{"compound": "in-plane diffusion of the H interstitial within the (11-22) twin boundary in WC-type TaN", "method": "DFT (r2SCAN)", "remark": "not checked against measurements", "defect formation energy at the boundary minus that of the same defect in bulk TaN [eV]": -1.51}
{"compound": "alpha-quartz SiO2", "space_group": "P3221", "system": "Zr on Si's site next to interstitial Cu, charge 0, spin 1/2, about C1 symmetry, nucleus: Si with 4 O at 1.59 to 1.62 Å, 4.74 Å from the atom with the most spin", "method": "PBEsol on HSE06 geometries", "remark": "this charge is never the stable one", "∫(ρ↑ − ρ↓) dV over the atom's Voronoi cell [electrons]": 0.002}
{"compound": "Ta(NtBu)(NEt2)3 adsorbed on chlorinated monoclinic HfO2(-111), with 2.3 terminal Cl and 6.9 bridging Cl per nm²", "system": "associative (non-dissociative) adsorption at 0.57 nm⁻²", "method": "r²SCAN+rVV10", "net charge of the adsorbed species by Bader partitioning [e]": 0.02, "ΔE_vac on adsorption [eV]": -0.21}
{"compound": "thermally activated ALD of molybdenum on Mo(111) with [Mo(η6-PhEt)2] in the first half-cycle and H2O in the second", "system": "doses: 10 Pa for 2 s then 100 Pa for 10 s, with 5 s purges, PhEt: ethylbenzene", "method": "a mean-field microkinetic model on optB88-vdW//rev-vdW-DF2 (worse than guessing on published processes)", "remark": "this model missed its lab check; the precursor already loosens a ligand as it lands; the model has no sink for the precursor's carbon, so any that stays limits growth; saturation is unsure, as dense layers rebuild the surface; self-limited growth; growth that counts as self-limited may still rise with the dose", "net Mo gain per ALD cycle at a substrate temperature of 400 °C [atoms/nm²]": 18}
{"compound": "alpha-Al2O3", "space_group": "R-3c, No. 167", "system": "silver at an interstitial site, total spin moment of 0 μB in the +1 charge state and 1 μB in the 0 charge state", "method": "DFT (r2SCAN)", "remark": "the same atoms are lower as another defect; one charge is never the lowest (negative U); from an extrapolated curve; such barriers missed their lab check, and real ones can be far lower", "classical barrier for electron capture at charge state +1 (configuration-coordinate diagram) [eV]": 0.07, "Marcus electron-capture barrier, q = +1 [eV]": 0.05}
{"compound": "hydroxylated bixbyite In2O3(111) surface with a bridging OH density of 3.4 nm⁻²", "system": "reaction OH* + N2H4 → NHNH2* + H2O (surface group's replacement), cell cross-section 1.78 nm² parallel to the surface", "method": "rev-vdW-DF2//r²SCAN+rVV10", "remark": "not checked against measurements; the barrier may be largely the molecule's release from another site", "activation energy from the adsorbed state [eV]": 0.83, "ETS relative to separated reactants [eV]": -0.43, "activation energy of the reverse reaction starting from the adsorbed products [eV]": 0.45, "effective energy barrier including the desorption step (largest climb from any state to any later state) [eV]": 0.97}
{"compound": "Mo substituting for Cu at the Σ5 (310)[001] symmetric tilt grain boundary in θ-CuAl2", "system": "1.1 solutes per nm² of boundary", "method": "DFT (r2SCAN)", "remark": "not checked against measurements; may include another fault beside the boundary; a lower, rearranged form isn't counted", "energy of segregation from the same kind of site in bulk CuAl2 to the most stable site (negative if bound) [eV]": -0.14}
{"compound": "Si-Si bond oxidation in an aqueous medium with HO2⁻ as the oxidant (silicon represented by a SiF3-SiH(SiH3)2 cluster)", "system": "with 3 extra water molecules treated explicitly, 1 mol L⁻¹ etchant, oxidation via a multistep mechanism", "method": "PBE0-D3(BJ)/SMD//B3LYP-D4", "remark": "this method missed its lab check", "complexation free energy at 25 °C (reactant complex minus separated reactants) [kJ mol⁻¹]": 18.9, "G(adduct intermediate) − G(separated reactants) at 25 °C [kJ mol⁻¹]": -53.8, "ΔG(TS2) vs. separated reactants (Si–O formation, Si–Si and O–O scission, H transfer, 25 °C) [kJ mol⁻¹]": -27.8, "product-complex free energy at 25 °C, referenced to the free reactants [kJ mol⁻¹]": -557.2}
{"compound": "the gas-phase abstraction SiCl(CH3)3 + OH → SiCl(CH2)(CH3)2 + H2O", "method": "PBE0-D3(BJ)//ωB97X-D3(BJ)", "heat of reaction ΔH at 298 K [kJ mol⁻¹]": -64.7}
{"compound": "amorphous indium gallium oxide with an atomic In:Ga ratio of 1:2", "system": "In atom (with a share of the trapped electrons; neighbours O at 2.09, 2.13, 2.17 and 2.32 Å; nearest metal Ga at 2.59 Å; 1.65 Å from the defect) at an O vacancy (charge 0; the missing O was bonded to 3 In and 1 Ga; nearest metals In at 1.7 Å, Ga at 2.1 Å, In at 2.3 Å, In at 2.4 Å and Ga at 3.0 Å)", "method": "HSE06 ΔSCF on r²SCAN geometries", "remark": "not checked against measurements; a learned potential made the glass", "In 3d BE shift vs. mean In BE of the defect-free film [eV]": -0.39}
{"compound": "initially adsorbate-free CoSi2(111) with an outermost Si-Co-Si trilayer, bearing 8.2 adsorbed O atoms per nm²", "system": "simulation cell with a 1.10 nm² cross-section parallel to the surface", "method": "r²SCAN+rVV10", "remark": "a rebuilt layer, which a real surface needn't reach", "WF [eV]": 5.42, "work function change relative to the unmodified surface [eV]": 0.09}
{"compound": "Rh_Pt in the outermost atomic layer of Pt(111)", "method": "r²SCAN+rVV10 on rescaled rev-vdW-DF2 geometries", "remark": "the same calculation in rev-vdW-DF2 missed its lab check on pure metals", "substitution energy E_sub (Rh on the Pt site, elemental solid reference states) [eV]": 0.36, "E_seg (vs. equivalent site 4.6 Å deep, negative when this site is preferred) [eV]": 0.43}